DFT results

At the GGA-PBEsol level, a neutral missing Ti atom in GaPdCoTi (I-4m2) (32-atom supercell, referenced to the pure elements) shows a formation energy of 2.5 eV.

At the r²SCAN level, neutral Al on the Cu site in Al9Cu2Pt4 (P-1) (30-atom supercell, referenced to the pure elements) shows a formation energy of 1.3 eV.

At the r2SCAN+D4 level, a neutral missing Al atom (site 3 of 3) in Al3Ga5As4Sb4 (Cm) (32-atom supercell, referenced to the pure elements) (remark: doubtful) shows a formation energy of 3.2 eV.

According to HSE06, a neutral missing Pt atom (site 1 of 5) in Sn3Pt12Sc (P4/mmm) (32-atom supercell, referenced to the pure elements) (remark: doubtful: it includes the strain energy of another functional's geometry) has a formation energy of 2.4 eV.

At the r²SCAN level, a neutral missing Sb atom in AlGaNSb (Cc) (40-atom supercell, referenced to the pure elements) shows a formation energy of 2.2 eV.

According to LDA, a neutral Y vacancy (next to 1 Ag, 12 Ni and 3 Y) in Y3Ni8Ag (Cm) (36-atom cell, from the pure elements) (remark: doubtful: it includes the strain energy of another functional's geometry) has a formation energy of 3.1 eV.

According to MACE-MPA-0 (machine-learned potential), neutral Co on the Zr site in Co3ZrSi2 (P6/mmm) (36-atom supercell, referenced to the pure elements) has a formation energy of 3.5 eV.

At the MACE-MPA-0 (machine-learned potential) level, a neutral Pd vacancy in YPd4Ga8 (C2/m) (26-atom cell, from the pure elements) shows a formation energy of 1.2 eV.

At the HSE06 level, a neutral missing Ga atom in Al2GaSb3 (P2) (24-atom supercell, referenced to the pure elements) (remark: doubtful: it includes the strain energy of another functional's geometry) shows a formation energy of 3.2 eV.

According to r²SCAN, a neutral missing N atom (next to 4 Ge) in HfGe4SiN8 (R3m) (28-atom supercell, referenced to the pure elements) has a formation energy of 2.9 eV.

According to r2SCAN-L, a neutral missing Zn atom (site 1 of 4) in Zn8RuMg3 (P3m1) (36-atom supercell, referenced to the pure elements) (remark: doubtful: it includes the strain energy of another functional's geometry) has a formation energy of 0.7 eV.

At the r2SCAN+SOC level, a neutral Pd interstitial in GaPd2La5 (Fmmm) (32-atom supercell, referenced to the pure elements) (remark: doubtful: it includes the strain energy of another functional's geometry) shows a formation energy of -0.9 eV.

At the r²SCAN level, neutral In on the Ga site (site 2 of 3) in Ga3In3Sc2N8 (Cm) (32-atom supercell, referenced to the pure elements) shows a formation energy of 0.9 eV.

According to PET-MAD-S 1.6 (machine-learned potential), neutral Mg on the As site in Pd2MgAs (Pnma) (32-atom supercell, referenced to the pure elements) has a formation energy of 0.4 eV.

According to HSE06, a neutral missing Si atom (next to 4 Ge) in Sn2Si4CGe5 (R3) (24-atom supercell, referenced to the pure elements) (remark: doubtful: it includes the strain energy of another functional's geometry) has a formation energy of 1.7 eV.

At the r2SCAN+SOC level, the neutral C interstitial in Pd8Si2P (P-1) (33-atom supercell, referenced to the pure elements) (remark: doubtful: it includes the strain energy of another functional's geometry) shows a formation energy of 2.7 eV.

At the HSE06 level, a neutral missing H atom (site 2 of 3) in KRb4H5 (R-3m) (40-atom supercell, referenced to the pure elements) (remark: doubtful: it includes the strain energy of another functional's geometry) shows a formation energy of 1.0 eV.

At the GGA-PBEsol level, a neutral missing Fe atom in FeWV2 (Fm-3m) (32-atom supercell, referenced to the pure elements) shows a formation energy of 3.3 eV.

According to r2SCAN+SOC, a neutral missing Mg atom (site 2 of 2) in YMg6Ca (P-6m2) (48-atom supercell, referenced to the pure elements) (remark: doubtful: it includes the strain energy of another functional's geometry) has a formation energy of 1.1 eV.

At the GGA-PBEsol level, neutral Ti on the Ta site (8-fold site) in Ta2TiMgO8 (C2) (24-atom supercell, referenced to the pure elements) shows a formation energy of 2.4 eV.

According to r²SCAN, neutral Rh on the Ga site (next to 4 Fe and 8 Rh) in Ga2AuRh4Fe (P4/mmm) (32-atom supercell, referenced to the pure elements) (remark: doubtful: it relaxed to a cell whose proportions differ from the given one's by over 8%) has a formation energy of 2.5 eV.

At the GGA-PBEsol level, a neutral Br-on-Bi antisite in BaCaBiBr (R-3m) (32-atom cell, from the pure elements) shows a formation energy of 0.4 eV.

According to r²SCAN, a neutral Zn vacancy (4-fold site) in Ca2Zn6Si3 (P31m) (33-atom cell, from the pure elements) (remark: doubtful: it includes the strain energy of another functional's geometry) has a formation energy of 1.3 eV.

According to rVV10, the neutral H interstitial in NbHf4N4 (I4/m) (36-atom supercell, referenced to the pure elements) (remark: doubtful: it includes the strain energy of another functional's geometry) has a formation energy of -0.4 eV.

At the GGA-PBEsol level, the neutral B interstitial in Zr3N (R-3c) (N-rich limit, 32-atom supercell) shows a formation energy of -0.6 eV.

At the r²SCAN level, a neutral Sn vacancy in TiMnRhSn (F-43m) (32-atom cell, from the pure elements) (remark: doubtful: it includes the strain energy of another functional's geometry) shows a formation energy of 2.7 eV.

According to PET-OMAD-S (machine-learned potential), neutral Sn on the Ag site in Sn5Ag (Fmmm) (Sn-rich limit, 24-atom supercell) (remark: doubtful: it relaxed to a cell whose proportions differ from the given one's by over 8%) has a formation energy of 0.5 eV.

According to SevenNet-l3i5 (machine-learned potential), a neutral Ti-on-Cr antisite in Ti2Cr2C3N (R-3m) (32-atom cell, from the pure elements) has a formation energy of -1.9 eV.

At the r2SCAN-L level, a neutral missing Al atom (site 2 of 4) in Al8CaSr3 (Cm) (36-atom supercell, referenced to the pure elements) (remark: doubtful: it includes the strain energy of another functional's geometry) shows a formation energy of 1.2 eV.

According to r2SCAN+D3(BJ), neutral Zn on the Cd site (site 3 of 3) in ZnCd3SSe3 (Pm) (32-atom supercell, referenced to the pure elements) has a formation energy of -0.1 eV.

At the optB86b-vdW level, neutral Zn on the Au site (site 5 of 5) in Zn3AgAu12 (P4/mmm) (32-atom supercell, referenced to the pure elements) (remark: doubtful: it includes the strain energy of another functional's geometry) shows a formation energy of -0.1 eV.

According to LDA, a neutral missing O atom (next to 1 Mg and 3 Sn) in ZnSn2Mg3O6 (Pm) (24-atom supercell, referenced to the pure elements) (remark: doubtful: it includes the strain energy of another functional's geometry) has a formation energy of 4.4 eV.